DFT results

Formula  Symmetry  Functional  Remark  Elastic Debye temperature θD [K]
Al₂AsGa₂P₃  Cmm2  r2SCAN  -  459.5
AgAuSr  P6̄m2  LDA  -  185.8
LiGeBiTe3  P3m1  PBEsol  -  203.1
AlFeRuTi  F4̄3m  PBEsol  -  521.0
Na2ZnPH  P21/m  PBEsol  -  362.0
AlBFe₆Ga  P6̄  MACE-MPA-0 (machine-learned potential)  -  456.8
BaSrCaPbSe4  P2/m  r2SCAN  -  240.4
CoIr₃Nb₄Pb₄  P4̄3m  HSE06  -  279.0
Hg3SSe2  Cc  PET-OMAD-S (machine-learned potential)  -  146.6
Ir₅Zr  P2/m  PBEsol  -  410.6
S₄SbSc₈Ta  Amm2  PET-MAD-S 1.6 (machine-learned potential)  -  373.4
I₂RbTl  R3̄m  PBEsol  doubtful: it relaxed to a cell whose proportions differ from the given one's by over 8%  102.0